Calculated properties

Within a mean-field microkinetic model on optB88-vdW//rev-vdW-DF2 (worse than guessing on published processes), thermal ALD of Ni on Ni(111) using Ni(CO)4 and O2 (doses: 10 Pa for 2 s then 100 Pa for 10 s, with 5 s purges) (remark: this model missed its lab check; the growth of metal is probably false, as such processes give oxides; the model has no sink for the precursor's carbon, so any that stays limits growth; saturation is unsure, as dense layers rebuild the surface; unlimited, CVD-like growth from an endless supply of gas, with solid C favoured) is found to have a net Ni GPC at 300 °C of 160000 atoms/nm² and a net Ni GPC at 400 °C of 160000 atoms/nm².